Within RPBE, an isolated Mn atom adsorbed at the B-type ledge of Ru(0001) (triangular microfacet geometry) (remark: the same calculation in r2SCAN+rVV10 missed its lab check on barriers) is found to have a hopping barrier on the upper terrace of 0.159 eV, a hopping barrier along the step's foot of 0.269 eV, a barrier for descending the step by a hop, from its upper edge of 0.577 eV, a Ehrlich-Schwoebel barrier by a hop (descent saddle less terrace saddle) of 0.539 eV, a barrier for descending the step by exchange, from its upper edge of 0.891 eV and a Ehrlich-Schwoebel barrier by exchange (descent saddle less terrace saddle) of 0.854 eV. Within LDA on r2SCAN+rVV10 geometries, a free-standing (110) film of 6 cation layers cut from rutile (P42/mnm) GeO2 (2×1 cell, bare, doped with 1 Si for Ge per 36 Å² cell, dopants in the middle layers) (remark: not checked against measurements) is found to have a solution energy (taking up α-cristobalite and giving off rutile GeO2) of 0.260 eV per Si and a magnitude of the change on doping in the vacuum-level step of 0.05 eV. Within r2SCAN+rVV10//rev-vdW-DF2, N2(ads) on Mo(110) precovered with cyclopentadienyl (Cp) groups at 2.3 per nm² (A = 1.75 nm²) (remark: the same calculation in rev-vdW-DF2 missed its lab check on clean surfaces; the clean surface's cell may differ in width) is found to have a change in adsorption energy from the clean surface (positive if weaker) of -0.05 eV. Within r2SCAN, N migration by the interstitial mechanism in Ta (space group Im-3m) (at the highest saddle for diffusion in three dimensions, N next to 4 Ta) is found to have a vibrational energy ħω of N in the fixed host (lower of two modes across the path) of 72 meV and a vibrational energy ħω of N in the fixed host (higher of two modes across the path) of 72 meV. Within transition-state theory on HSE06-D3(BJ)//r2SCAN+rVV10, the reaction O-Co(C5H5)* + H2O → O-Co(OH)* + CpH (co-reactant's ligand exchange; following O-H* + CoCp2 → O-Co(C5H5)* + CpH; the grafted Co is bonded to one O and two OH of the surface) on hydroxylated α-Al2O3(0001), with 15.3 bridging OH per nm² (1.37 nm² cell) (remark: r2SCAN+rVV10 missed its lab check on barriers; a higher saddle may lie on the way; the products lie above the transition state; the reference surface isn't in its lowest form; the reference surface relaxed to a lower form; the surface rearranged as it relaxed) is found to have a log10 of the rate of crossing the barrier in s⁻¹ (from the gas at 1 Torr, per free site, 100 °C) of -5.4, a log10 of the rate of crossing the barrier in s⁻¹ (from the gas at 1 Torr, per free site, 200 °C) of -3.8, a log10 of the rate of crossing the barrier in s⁻¹ (from the gas at 1 Torr, per free site, 300 °C) of -2.8, a log10 of the rate of crossing the barrier in s⁻¹ (from the gas at 1 Torr, per free site, 400 °C) of -2.1, a log10 of the rate constant of crossing the barrier in s⁻¹ (from the adsorbed state, 100 °C) of -2.9 and a log10 of the rate constant of crossing the barrier in s⁻¹ (from the adsorbed state, 200 °C) of 0.3. Within TASK, an O vacancy near the interface of SiO2 on relaxed Si0.5Ge0.5(001) (distance to interface 1 = 3.1 Å, in a-SiO2, Si coordination number 2) (remark: one site in one model; shallow levels aren't counted) is found to have a stable charge across the gap of Si0.5Ge0.5 of 0.00 e. Within detailed balance with unit sticking on rev-vdW-DF2, SiH2Br2 on the Mo/Si-terminated (110) surface of tetragonal MoSi2 (remark: this method missed its lab check on binding energies; some starts fell apart, so it may be short-lived) is found to have a log10 of the desorption rate constant in s⁻¹ (200 °C) of -6.1, a log10 of the desorption rate constant in s⁻¹ (300 °C) of -2.2 and a log10 of the desorption rate constant in s⁻¹ (400 °C) of 0.5. A Zn atom (bonded to 4 O; 3.79 Å from the defect) at an O vacancy (charge +2; the missing O was bonded to 1 In and 3 Zn; nearest metals Zn at 2.2 Å, In at 2.3 Å, Zn at 2.3 Å, Zn at 2.9 Å and Zn at 3.7 Å) in amorphous In-Ga-Zn oxide (In:Ga:Zn = 5:1:6) was studied in r2SCAN (remark: not checked against measurements; a learned potential made the glass; includes a lasting rearrangement of the glass; without the cell's charged background, about 0.2 eV higher per unit of positive charge; with the core hole its sign may differ), where its initial-state Zn 1s binding-energy shift (relative to its element's mean in the defect-free film) equals 0.22 eV and its initial-state Zn 1s binding-energy shift (relative to the same atom without the defect) equals 0.23 eV. A C atom (in a molecule with no bond to the surface; bonded to 2 H and 2 C; one of 2 alike) of intact adsorbed BuPO3H2 on α-cristobalite SiO2(101) with 2.4 OSiMe3 and 2.4 OH per nm² (coverage 0.61 per nm²) was studied in PBEsol ΔSCF on r2SCAN+rVV10 geometries (remark: not checked against measurements; one of several forms of this termination), where its core-level C 1s binding-energy shift (relative to C bonded to 2 H and 2 C in gaseous BuPO3H2, a mean over 2 such atoms) equals -0.68 eV. Within optB86b-vdW, R-stacked bilayer WS2 sliding from the AbA BcB to the AbA CaC configuration (biaxial strain of +1%, stacking sequence read from the bottom up, capital letters denote anions) (remark: not checked against measurements; this method probably binds layers somewhat too strongly) is found to have an interlayer binding energy of 24.60 meV/Å², a sliding barrier of 15.16 meV per unit cell and a sliding barrier per area of 1.709 meV/Å². Within r2SCAN-D4/SMD//B3LYP-D4, the wet-etch step in which aqueous F⁻ breaks the Si-O bond of the SiO2 cluster model Si(OH)F2-OSiH3 (4 additional explicit water molecules, 1 M etchant, associative pathway, not the lowest path found) (remark: this method missed its lab check; the vibrations don't confirm a saddle) is found to have a Gibbs energy barrier at 25 °C (largest rise from the reactants or any minimum reached first) of 55.2 kJ/mol. Hf_Al-Ga_Al in wurtzite aluminium nitride (space group P6_3mc) (ground-state configuration in each charge state) was studied in HSE06 (remark: not checked against measurements), where its change in formation energy at a hydrostatic volume change of -1.5% (charge +1, Fermi level at the valence band top) equals 200 meV, its change in formation energy at a hydrostatic volume change of +1.5% (charge +1, Fermi level at the valence band top) equals -193 meV, its change in formation energy at -2% biaxial strain in the (001) plane (charge +1, Fermi level at the valence band top) equals 301 meV, its change in formation energy at +2% biaxial strain in the (001) plane (charge +1, Fermi level at the valence band top) equals -298 meV, its change in formation energy at -1% strain under uniaxial stress along [100] in the most favourable orientation (charge +1, Fermi level at the valence band top) equals 47 meV and its change in formation energy at +1% strain under uniaxial stress along [100] in the most favourable orientation (charge +1, Fermi level at the valence band top) equals -53 meV. Within r2SCAN+rVV10, the etch step *RuF + *F → RuF2(g) (the Ru is an adatom, and takes F from the terrace) on RuAl(110) with 4.0 fluorine atoms per square nanometre on the terrace (cell area 1.00 nm²) (remark: not checked against measurements; its electronic state is in doubt; r2SCAN+rVV10's magnetism here may be an artefact) is found to have a reverse barrier (from the adsorbed products) of 0.09 eV. Within HSE06 on r2SCAN geometries, an O atom (bonded to 2 In and 1 Ga; 2.97 Å from the defect) at an O vacancy with one H 2.4 Å away (charge -1; as H on metal; the missing O was bonded to 1 In and 2 Ga; the metals nearest to the vacant site are Ga at 1.3 Å, In at 1.9 Å, Ga at 2.2 Å, Ga at 3.6 Å and In at 3.6 Å) in amorphous In-Ga oxide (In:Ga = 1:1) (remark: such values missed their lab check; a learned potential made the glass; metals trap two of the electrons, and in HSE06 such forms are almost never as stable as charge +1) is found to have a quadrupole coupling C_Q of ¹⁷O of 5.91 MHz. Within LDA, anatase TiO2 with 1 Sc for Ti and 1 Sb for Ti in 16 formula units (lowest arrangement found, stress-free, space group Pm, the ideal anatase cell's axes a ≤ b) (remark: not checked against measurements) is found to have a lattice constant a of 3.760 Å, a lattice constant b of 3.764 Å, a lattice constant c of 9.568 Å, a volume per formula unit of 33.86 Å³ and a largest deviation of a cell angle from 90° of 0.1 degrees. Within r2SCAN+rVV10//rev-vdW-DF2, SiH3SiHSiH3 on the Si-terminated (111) surface of CoSi2 precovered with 5.4 Co/nm² (A = 1.12 nm²) (remark: the same calculation in rev-vdW-DF2 missed its lab check on clean surfaces; may include the slab's own magnetism; an adsorbed state may be short-lived) is found to have a formation energy (against SiH4(g) and H2(g)) of -3.62 eV. Within r2SCAN, an Ir_Ti center in rhombohedral barium titanium oxide (remark: the spin is unsure) is found to have a unpaired electrons (charge +5) of 0.0, a unpaired electrons (charge +4) of 1, a unpaired electrons (charge +3) of 2, a unpaired electrons (charge +2) of 3, a unpaired electrons (charge +1) of 2 and a unpaired electrons (charge 0) of 1. gaseous SnCl3(OAc) (name: (acetato)trichlorotin) was studied in G0W0@ωB97X-D3(BJ)//ωB97X-D3(BJ) (remark: not checked against measurements), where its binding energy of occupied level 2 (counted from the highest, with levels of like energy grouped) equals 12.0 eV, its binding energy of occupied level 3 (counted from the highest, with levels of like energy grouped) equals 12.2 eV, its binding energy of occupied level 4 (counted from the highest, with levels of like energy grouped) equals 12.2 eV, its binding energy of occupied level 5 (counted from the highest, with levels of like energy grouped) equals 12.3 eV, its binding energy of occupied level 6 (counted from the highest, with levels of like energy grouped) equals 12.8 eV and its binding energy of occupied level 7 (counted from the highest, with levels of like energy grouped) equals 13.5 eV. gaseous CoCp(C2Me2)⁺ (quartet, cation of: (2-butyne)(cyclopentadienyl)cobalt) was studied in ωB97X-D3(BJ), where its shortest Co-C distance (center to ligand) equals 2.118 Å, its longest Co-C distance (center to ligand) equals 2.251 Å and its C2Me2-Co-Cp angle equals 148 degrees. the H3PO4/H3O⁺ pathway for Si–O cleavage of the SiO_xN_y model cluster Si(NH2)3-OSiH3 in water (3 extra explicit H2O, [preassociated etchant] = 1 M, associative mechanism) was studied in r2SCAN-D4/SMD//B3LYP-D4 (remark: this method missed its lab check), where its Gibbs energy of the third intermediate relative to the separated reactants (adduct, 25 °C) equals -140.7 kJ/mol, its Gibbs energy of the fourth transition state relative to the separated reactants (Si-O breaks and H transfer, 25 °C) equals -69.1 kJ/mol and its Gibbs energy of the product complex relative to the separated reactants (25 °C) equals -90.7 kJ/mol. An In atom (bonded to 5 O; 3.88 Å from the defect) at an O vacancy (charge +2; the missing O was bonded to 1 In and 2 Ga; nearest metals Ga at 1.9 Å, In at 2.2 Å, Ga at 2.3 Å, Ga at 3.2 Å and Ga at 3.3 Å) in non-crystalline In-Ga oxide of metal composition In:Ga = 1:5 was studied in r2SCAN (remark: not checked against measurements; a learned potential made the glass; without the cell's charged background, about 0.2 eV higher per unit of positive charge; with the core hole its sign may differ), where its initial-state In 1s binding-energy shift (relative to its element's mean in the defect-free film) equals 0.64 eV and its initial-state In 1s binding-energy shift (relative to the same atom without the defect) equals 0.08 eV. Within B2GP-PLYP-D3(BJ)//ωB97X-D3(BJ), gaseous V(NHMe)4 (name: tetrakis(methylamido)vanadium) (remark: not checked against measurements) is found to have a vertical ionization energy of 6.21 eV, an adiabatic ionization energy of 5.53 eV and an adiabatic electron affinity of 0.14 eV. Within HSE06, a Si vacancy near the Si3N4/Si(111) interface (4.6 Å into Si from interface 1, 4-fold Si-coordinated site) (remark: one site in one model; a nearby site is lower; a lower state of another sort isn't counted; not converged with the cell's size; this method missed its lab check) is found to have an effective correlation energy U (charge -1) of 0.50 eV. P_Si-B_Si in hafnium orthosilicate (space group I4_1/amd) (charge +1, spin 1/2, about Cs symmetry, nucleus: Hf with 8 O at 2.07 to 2.34 Å, 3.91 Å from the atom with the most spin) was studied in PBEsol on HSE06 geometries, where its net spin on the atom (in its Voronoi cell) equals -0.002 electrons. Within rev-vdW-DF2, an ordered monolayer of the carboxylic acid C7H6O2 (R-COOH → RCOO* + ½ H2, R = phenyl) on bare (0001)-oriented rhenium surface (molecules packed at 5.08 per nm², 2 to a cell) (remark: this kind of calculation missed its lab check; such changes were mostly too negative) is found to have a change in work function on coating of -1.94 eV. Ru(EtCp)2 adsorbed on hydroxylated monoclinic HfO2(-111), with 2.3 terminal OH, 2.3 bridging OH and 2.3 H2O per nm² (not dissociated, surface concentration 0.76E14 cm-2) was studied in rev-vdW-DF2//r2SCAN+rVV10 (remark: not checked against measurements), where its adsorption energy (negative if bound) equals -0.72 eV. The reaction HI(g) → I(surface) + 1/2 H2(g) on ZrN (100) surface, bare before adsorption, with 7.2 × 10¹⁴ I atoms/cm² adsorbed (cell area 0.84 nm²) was studied in rev-vdW-DF2//r2SCAN+rVV10 (remark: not checked against measurements), where its mean reaction energy (from zero up to this coverage) equals -1.80 eV. A surface Ti atom (bonded to 9 Ti, and to 2 Cl of the adsorbate; 0.1 Å above the adsorbate-free surface's top heavy atom; one of 2 alike) beside the adsorbed product of the step MoCl5 → MoCl4* + Cl* on bare Ti(0001) (coverage 0.84 per nm²) was studied in r2SCAN+rVV10 (remark: the product may have lower forms), where its shortest bond length Ti-Ti equals 2.83 Å, its longest bond length Ti-Ti equals 3.00 Å, its shortest bond length Ti-Cl (to the adsorbate) equals 2.49 Å and its longest bond length Ti-Cl (to the adsorbate) equals 2.53 Å. Within PBEsol on HSE06 geometries, F_i-Mo_In in bixbyite indium sesquioxide (charge +1, spin 1/2, on the In site with 6 O at a mean 2.19 Å, about C1 symmetry, nucleus: Mo with 6 O at 1.85 to 2.18 Å and 1 F at 2.07 Å, part of the defect and with the most spin) (remark: not checked against measurements) is found to have a quadrupole coupling eQVzz/h of ⁹⁵Mo of -4.57 MHz. the Si–Si bond-breaking reaction of NH4⁺/F⁻ with SiH2F-SiH3, a cluster model for silicon, in water (3 extra explicit H2O, [preassociated etchant] = 1 M, associative mechanism) was studied in r2SCAN-D4/SMD//B3LYP-D4 (remark: this method missed its lab check; no saddle was found, so a constrained structure stands in for it), where its Gibbs energy of the first transition state relative to the separated reactants (Si-F forms, 25 °C) equals 27.5 kJ/mol. the solution equilibrium [Ca(C2H4NO2)(H2O)5]^+ + H2O <=> [Ca(C2H4NO2)(OH)(H2O)5] + H^+ (water as solvent) (ligand, in any protonation state: glycinate) was studied in ωB97M-V/SMD//B3LYP-D4 with 12 explicit outer waters (remark: this method missed its lab check; the method's mean absolute error on like measurements is 1.6 log units), where its pKa at 25 °C equals 12.9 and its standard Gibbs energy of reaction at 25 °C equals 73.4 kJ/mol. Within r2SCAN, an O atom (bonded to 1 Ga and 2 Zn; 3.42 Å from the defect) at interstitial H (charge -1; as a hydroxyl; nearest metals Zn at 2.4 Å, Ga at 2.6 Å, Zn at 2.6 Å, Ga at 2.6 Å and Zn at 3.0 Å) in amorphous Ga-Zn oxide (Ga:Zn = 1:2) (remark: such values missed their lab check; a learned potential made the glass; metals trap two of the electrons, and in HSE06 such forms are almost never as stable as charge +1) is found to have a quadrupole coupling C_Q of ¹⁷O of 3.93 MHz and a field-gradient asymmetry η of 0.49.